MFM capacitor at V = 0 (film: Pca21 Hf₀.₅Zr₀.₅O₂ (001), both electrodes: TiN (111) with N termination), 8 cation planes thick, ordered alloy, rock-salt TiN strained to fit the film, abrupt single-domain model, polarization counted from cubic fluorite, with 1/2 O removed for each outermost cation at its top interface, polarized away from the top interface, planes counted from the interface that the polarization points away from | r2SCAN+rVV10 (remark: not checked against measurements) | plane-resolved DOS at E = EF in cation plane no. 7: 0.00067 per eV per cation | plane-resolved DOS at E = EF in cation plane no. 8: 0.0092 per eV per cation
a shorted capacitor of wurtzite Al0.67Sc0.33N (0001) between Ir(111) electrodes, 8 cation planes thick, ordered alloy with zigzag chains of the rarer cation, fcc Ir strained to fit the film, abrupt single-domain model, polarized from bottom to top, with one N vacancy in the outermost layer at the top interface, one per 55 Å², neutral cell, planes counted from the interface that the polarization points away from | r2SCAN+rVV10 (remark: not checked against measurements) | plane-resolved DOS at E = EF in cation plane no. 7: 0.0098 per eV per cation | plane-resolved DOS at E = EF in cation plane no. 8: 0.041 per eV per cation
WZ Ga₀.₆₇Sc₀.₃₃N(0001) between (0001)-oriented rhenium plates with no voltage across them, 8 cation planes thick, ordered alloy with zigzag chains of the rarer cation, hcp Re strained to fit the film, single domain, planes counted from the interface that the polarization points away from | r2SCAN+rVV10 (remark: not checked against measurements; an interface reacted) | plane-resolved DOS at E = EF in cation plane no. 7: 0.019 per eV per cation | plane-resolved DOS at E = EF in cation plane no. 8: 0.056 per eV per cation
shorted FeCAP made of (001)-oriented Pca21 Hf₀.₅Zr₀.₅O₂ and W(110) electrodes, 8 cation planes thick, ordered alloy, bcc W strained to fit the film, abrupt single-domain model, polarization counted from cubic fluorite, with Mo in place of all the outermost cations and 1 O added for each outermost cation at its top interface, polarized toward the top interface, planes counted from the interface that the polarization points away from | r2SCAN+rVV10 (remark: not checked against measurements) | plane-resolved DOS at E = EF in cation plane no. 7: 0.031 per eV per cation | plane-resolved DOS at E = EF in cation plane no. 8: 1.1 per eV per cation